orthorhombic Mg3Pt3Zn2 in Immm, biaxial ε∥ = +1%, (001) plane by DFT (r2SCAN) => longest distance from Mg to its first shell of neighbours 2.907 Å, strain normal to the (001) plane -1.112 %
Mg2Au2Ga in Immm, +3% biaxial strain in the (010) plane by DFT (r2SCAN) => longest distance from Mg to its first shell of neighbours 3.640 Å, strain normal to the (010) plane -2.192 %